AlNiCu₄ (P4/mmm)
functional: r2SCAN+rVV10
density of states within about 0.2 eV of the Fermi level: 0.409 states/eV per atom